Simulation summary

## non-crystalline In-Zn oxide of metal composition In:Zn = 1:1, H atom (neighbours Zn at 1.77 Å (which has 3 O), In at 1.86 Å (5 O); nearest O at 2.61 and 2.64 Å; H at 2.19 Å) at an O vacancy holding two H (charge 0; as two H on metals; the missing O was bonded to 3 In and 1 Zn; nearest metals Zn at 1.9 Å, In at 2.1 Å, In at 2.2 Å, In at 2.7 Å and Zn at 3.2 Å)
HSE06 on r2SCAN geometries results
remark: such values missed their lab check, which had only other elements; a learned potential made the glass
quadrupole coupling C_Q of ²H: 0.065 MHz
field-gradient asymmetry η: 0.12

## F_O in low-density a-InGaZnO4 (5.24 g/cm³), first shell of the O site before the defect is introduced: Ga at 1.87 Å, In at 2.11 and 2.15 Å
HSE06 (relaxed in HSE06) results
remark: a learned potential made the glass; not checked against measurements; one site in one model
reaction energy of filling the O vacancy (negative if favourable) (from ½F2, charge 0 when empty and +1 when filled, Fermi level at the conduction band minimum): -3.70 eV
reaction energy of filling the O vacancy (negative if favourable) (from ½F2, charge +2 when empty and +1 when filled, Fermi level at the conduction band minimum): -4.44 eV

## polar orthorhombic (Pca21) Hf0.5Zr0.5O2 with Mn on 6.25% of the cation sites and compensating vacancies on 3.12% of the O sites, stress-free, one quasi-random Hf15Zr15Mn2O62 cell, single domain, axis 1 the long one and 3 along the polarization as counted from fluorite
PBEsol results
remark: not checked against measurements
elastic constant C11: 340 GPa
elastic constant C22: 353 GPa
elastic constant C33: 360 GPa
elastic constant C23: 124 GPa
elastic constant C13: 110 GPa
elastic constant C12: 135 GPa

## GaN (gallium mononitride), Co-on-Ga substitution, charge 0, spin 2, about Cs symmetry, nucleus: Ga with 4 N at 1.94 to 1.96 Å, 3.16 Å from the atom with the most spin
r2SCAN on HSE06 geometries results
quadrupole coupling eQVzz/h of ⁶⁹Ga: 6.01 MHz
net spin on the atom (in its Voronoi cell): 0.011 electrons

## isolated Ir atom on a suspended pristine GaSe monolayer
HSE06+rVV10 on r2SCAN+rVV10 geometries results
remark: not checked against measurements; may not be converged; assumes that the spin changes freely
barrier to pass through the sheet from its deepest site: 4.35 eV

## amorphous Ga-Zn oxide (Ga:Zn = 5:1), Zn atom (bonded to 4 O; 3.56 Å from the defect) at an O vacancy (charge 0; the missing O was bonded to 3 Ga; nearest metals Ga at 1.5 Å, Ga at 1.9 Å, Ga at 2.5 Å, Ga at 3.1 Å and Ga at 3.5 Å)
r2SCAN results
remark: not checked against measurements; a learned potential made the glass; with the core hole its sign may differ
initial-state Zn 1s binding-energy shift (relative to its element's mean in the defect-free film): 0.25 eV
initial-state Zn 1s binding-energy shift (relative to the same atom without the defect): -0.14 eV

## fluorine substituting for oxygen in amorphous indium gallium oxide with In:Ga = 2:1, fourfold oxygen site, In–O bonds of 2.16, 2.17, 2.25 and 2.30 Å before substitution, ε_F at the CBM, ½F2 and ½O2 as references
HISS results
remark: a learned potential made the glass; not checked against measurements; one site in one model; may include the glass's own relaxation
formation energy (charge +1): -0.93 eV

## SiF3 adsorbed on the Si-terminated C54 TiSi2(111) surface
r2SCAN+rVV10//rev-vdW-DF2 results
remark: the same calculation in rev-vdW-DF2 missed its lab check
formation energy (against HF(g), SiH4(g) and H2(g)): -4.60 eV

## amorphous multicomponent oxide with In, Ga and Zn cations in a mole ratio of 2:1:1, Zn atom (bonded to 4 O at 1.95 to 2.08 Å), melt-quench model no. 6, without defects
r2SCAN with semicore states results
remark: such values missed their lab check; a learned potential made the glass
quadrupole coupling C_Q of ⁶⁷Zn: 51.1 MHz

## amorphous Si3N4 with 4.3 NH2 and 4.3 NH per nm², reaction N-H* + MoCp2H2 → N-MoH(C5H5)2* + H2 (MoCp2H2 = bis(cyclopentadienyl)dihydridomolybdenum), 1.16 nm² cell, gas at 10 Pa
transition-state theory on ωB97M-V//r2SCAN+rVV10 results
remark: r2SCAN+rVV10 missed its lab check on sticking probabilities; its edge-sharing tetrahedra may be unusually reactive; one patch of a glass that a learned potential made; the slab has a lower form; with estimated vibrations
log10 of the rate constant of the reaction from the adsorbed state in s⁻¹ (250 °C): -15.8

## gas-phase dissociation Ge(CH2Ph)Cl3 → GeCl3 + CH2Ph
PBE0-D3(BJ)//ωB97X-D3(BJ) results
remark: not checked against measurements
bond dissociation energy at 0 K: 2.73 eV

## acid hydrolysis of the Si–N bond in the silicon nitride cluster model Si(NHSiH3)(NH2)2-NH2 by H3O⁺ in aqueous solution, 1 M etchant, 3 more waters treated explicitly, associative channel
LC-ωPBE-D3(BJ)/SMD//B3LYP-D4 results
remark: this method missed its lab check
Gibbs energy of the product complex relative to the separated reactants (25 °C): -119.0 kJ/mol

## ZrO2 (zirconium(IV) oxide) [P42/nmc], Se-on-O substitution
r2SCAN results
remark: this charge state isn't settled
distance from the Se atom to its nearest neighbour, O (charge +6): 1.75 Å
displacement of the Se atom from the lattice site (charge +6): 1.96 Å
distance from the Se atom to its nearest neighbour, O (charge +2): 1.86 Å
displacement of the Se atom from the lattice site (charge +2): 0.45 Å
distance from the Se atom to its nearest neighbour, Zr (charge 0): 2.46 Å
displacement of the Se atom from the lattice site (charge 0): 0.35 Å

## baddeleyite-type hafnium(IV) oxide, Sn-on-Hf substitution paired with a vacancy on the O sublattice, O site in a shell of 3 Hf, mean radius 2.08 Å, charge states 0 and -1 with net moments of 0 μB and 1 μB respectively
DD-r2SCAN results
transition level above valence band (0/-1): 5.17 eV
transition level below conduction band (0/-1): 1.41 eV

## 4H-carborundum, Ir-on-C substitution, 4H polytype, quasicubic carbon site, +1 charge state, defect density 1 × 10²⁰ cm⁻³, without phonon-electron scattering, orientational average
HSE06 (partly with r2SCAN force constants) + T-matrix and Boltzmann transport results
remark: the same calculation in r2SCAN missed its lab check on dopants that give free carriers; the defect's scattering is probably a little low; from a small supercell, whose images affect the defect strongly
lattice thermal conductivity at 200 K: 170 W/(m K)
lattice thermal conductivity at 400 K: 116 W/(m K)
lattice thermal conductivity at 600 K: 88.0 W/(m K)

## organosilicate glass (SiCOH) with 25% of its bridges as Si-CH2-Si (Si32C16O48H32 model), reaction Si-C + HF → Si-F + H-C of one molecule with one Si-C bond, saddle-point configuration for scission of one 1.85 Å bond selected as typical, 2 O and 2 C on the attacked Si, 2 H and 2 Si on the outgoing C, whose other bonds start at 105°, 109° and 118° to it
r2SCAN+rVV10 results
remark: the glass is a bond-switching model
Bader charge of the attacked Si: 3.08 e
Bader charge of the leaving C: -1.34 e
Bader charge of the molecule's F: -0.80 e
Bader charge of the transferred H: 0.42 e

## interstitial H in amorphous In-Zn oxide (In:Zn = 1:2), mean over samples
DD-PBE0 + transition-state theory with r2SCAN prefactors results
remark: a learned potential made the glass; the activation energy is too high, to judge by measurements
log10 of the defect's diffusivity in cm²/s (at 100 °C, Fermi level at the conduction band minimum, with trapping at charge -1): -18.0
log10 of the defect's diffusivity in cm²/s (at 200 °C, Fermi level at the conduction band minimum, with trapping at charge -1): -14.4
log10 of the defect's diffusivity in cm²/s (at 300 °C, Fermi level at the conduction band minimum, with trapping at charge -1): -12.0
log10 of the defect's diffusivity in cm²/s (at 400 °C, Fermi level at the conduction band minimum, with trapping at charge -1): -10.4

## Si-terminated (112) slab of tetragonal MoSi2 with Al substituted at one Si site 4.4 Å below the surface
BEEF-vdW on rescaled rev-vdW-DF2 geometries results
remark: the same calculation in rev-vdW-DF2 missed its lab check on pure metals
substitution energy (Al taken from solid Al, Si returned to solid Si): 0.17 eV

## Li2AuIn [F-43m], (111) top surface, current along [10-1], single crystal with fully diffuse surfaces
r2SCAN + a Boltzmann size-effect model results
remark: not checked against measurements; its bulk resistivity comes from a calculation that missed its lab check
square-wire resistivity at 295 K (5 nm wide): 29.0 μΩ cm
square-wire resistivity at 295 K (10 nm wide): 18.7 μΩ cm
square-wire resistivity at 295 K (20 nm wide): 13.5 μΩ cm

## Si dangling-bond defect of the Si_2O≡Si type near the interface of Al2O3 on Si(001), 0.6 Å into the Si from interface 1, the upper (001) face of Si against Al2O3, total charge 0, reaction: Si-H + HF → Si-F + H2
HISS results
remark: one path at one site in one model; not checked against measurements
energy of the initial state relative to the neutral passivated site alone and HF in the gas: -0.45 eV
energy of the transition state relative to the neutral passivated site alone and HF in the gas: 1.40 eV
energy of the final state relative to the neutral passivated site alone and HF in the gas: -0.17 eV
reaction energy from separated reactants to separated products: -0.95 eV

## Cl-covered Mo(100) at a coverage of 1.3 Cl atoms/nm², starting from the clean surface, 0.79 nm^2 surface supercell
r2SCAN+rVV10 results
remark: a rebuilt layer, which a real surface needn't reach; from a provisional projection; r2SCAN+rVV10's magnetism here may be an artefact
mean Cl-Mo ICOHP (added Cl bonded to 2 Mo): -2.52 eV
mean Cl-Mo bond order ICOBI (added Cl bonded to 2 Mo): 0.37

## HfF4(100), ligand transfer F* + TiCl4 → Cl* + TiFCl3, which hands Cl to a top Hf atom (originally bonded to 6 F), 1.52 nm^2 surface supercell
transition-state theory on RPBE//r2SCAN+rVV10 results
remark: r2SCAN+rVV10 missed its lab check on barriers; a higher saddle may lie on the way; a lower path may exist; the products lie above the transition state; the saddle may be that of another motion
log10 of the rate of crossing the barrier in s⁻¹ (from the gas at 1 Torr, per free site, 150 °C): -12.3
log10 of the rate of crossing the barrier in s⁻¹ (from the gas at 1 Torr, per free site, 250 °C): -10.0
log10 of the rate of crossing the barrier in s⁻¹ (from the gas at 1 Torr, per free site, 350 °C): -8.3

## Hf2Ag [I4/mmm], r2SCAN structure
HSE06 + Boltzmann transport with a constant mean free path results
remark: the same calculation in r2SCAN missed its lab check
apparent carrier density from the size of the mean Hall coefficient at 295 K: 1.29 ×10²² cm⁻³
Hall mobility at 295 K per nm of mean free path: 2.23 cm²/(V s)

## gas-phase ion-pair formation e⁻ + TiMeF3 → TiF3⁻ + CH3⁺ + e⁻
ωB97M-V//ωB97X-D3(BJ) results
remark: not checked against measurements
thermochemical threshold energy at 0 K: 11.05 eV

## interfacial P in the Mo(110)/Ta-TaN(0001) coincidence interface (Ta-terminated TaN, WC structure type), substituting on the most open Mo site, one solute atom per 1.05 nm², matched at 15:14 surface cells, rotated by 0.4°, TaN strained by 1.4% and -0.7%
r2SCAN results
remark: not checked against measurements; an idealized interface, with no sites tried inside the TaN
segregation energy from a substitutional site in bulk Mo (negative if bound): -0.39 eV

## zinc blende GaN with Gd on 41.7% of the cation sites, stress-free, one quasi-random Ga28Gd20N48 cell
r2SCAN results
remark: not checked against measurements
lattice constant a: 4.836 Å

## intermediate in the aqueous cleavage of the Sn-O bond of Sn(OH)3-OZn(OH)(H2O)2 (a cluster model of an oxide of In, Ga, Zn or Sn, such as IGZO or ITO) by HCl, 3 further explicit waters, etchant at 1 mol/L, its parts already together, a path on which the metal first binds the new group; at this point: with the bond whole and a new group other than water on the metal
ωB97M-V/SMD//B3LYP-D4 results
Sn-O Wiberg bond order (bond to the leaving group): 0.43
intrinsic atomic orbital charge on the central Sn: 1.82 e
intrinsic atomic orbital charge on the leaving O: -0.99 e
Sn-Cl Wiberg bond order (new bond): 0.55

## Al_3/Si(100)-p(2×2), clean, asymmetric dimers, non-reacted adsorption configuration
rev-vdW-DF2 results
remark: the same calculation in r2SCAN+rVV10 missed its lab check
energy of the heaped or upright form less the flat-lying form: 1.87 eV

## electron-impact dissociative attachment of InH(NH2) gas forming In(NH2) and H⁻
B2GP-PLYP-D3(BJ)//ωB97X-D3(BJ) results
remark: not checked against measurements
thermochemical threshold energy at 0 K: 0.41 eV

## gaseous MoF4Cl⁺, singlet, cation of: chlorotetrafluoromolybdenum
ωB97X-D3(BJ) results
zero-point energy: 0.332 eV
lowest harmonic wavenumber: 66 cm-1
highest harmonic wavenumber: 819 cm-1

## BC* → B* + C* on NiSi2(111) (Si-terminated)
rev-vdW-DF2 results
remark: not checked against measurements
reaction energy (each species adsorbed separately): 1.60 eV

## wurtzite Al0.75Y0.25N(0001) film sandwiched between two Cu(111) electrodes under short-circuit boundary conditions, 8-cation-layer monodomain film, minority cations ordered in zigzag chains, sharp interfaces, fcc Cu electrodes strained to the film lattice, layer index increasing in the direction of the polarization
r2SCAN+rVV10 results
remark: not checked against measurements
density of states at the Fermi level in cation plane 7: 0.013 per eV per cation
density of states at the Fermi level in cation plane 8: 0.051 per eV per cation